Computed values

HSE03 predicts that Sc₂Co₃Ga in R3̄m (at 10 GPa) has a DOS within ~0.2 eV of E_F of 0.529 states/eV per atom. DD-RSH-CAM predicts that CdCN₂ (cadmium carbodiimide) in I4̄2d (on the lattice of ZnCN2) (remark: doubtful: a control may not isolate what it is meant to, or may not be quite as described) has a theoretical bandgap energy of 4.69 eV. LAK predicts that K4CdAs2 in R-3m (at 2 GPa) has a hole effective mass (harmonic mean over directions) of 2.106 m₀. HSE06+D3(BJ) gives SiGe3S4Se4 in Imm2 a bulk modulus of 21 GPa. DSH gives CaYCuS3 in C2/m a theoretical bandgap energy of 2.26 eV. LDA predicts that HfTi₃Ru₂Pt₂Sb₄ in C2 (remark: doubtful: it includes the strain energy of another functional's geometry) has a formation energy of -0.76 eV/atom. SevenNet-l3i5 (machine-learned potential) predicts that Cs4MoWO4S4 in C2 has a volume per atom of 32.6 Å³ per atom. r2SCAN predicts that InAl3N4 in Pmm2 (remark: without LO-TO splitting) has a highest Γ-point phonon frequency of 755 1/cm.